A free-standing 1.17 nm thick (001) film of tetragonal WSi₂ (tungsten disilicide) (space group I4/mmm) (9 atomic planes, Si termination top and bottom, bulk-truncated d12(Si–W) = 1.29 Å, 300 K, I ∥ [110]) was studied in PBEsol + non-self-consistent spin-orbit coupling on rescaled r2SCAN geometries (remark: not checked against measurements), where its ballistic conductance per unit width G/W equals 5.67 G₀/nm, its Sharvin conductance per unit area equals 0.376 ×10¹⁵ S/m², its (G_bal/A)/(G_bal/A)_bulk equals 2.85 and its CRTA conductivity divided by the bulk value at identical τ equals 1.57.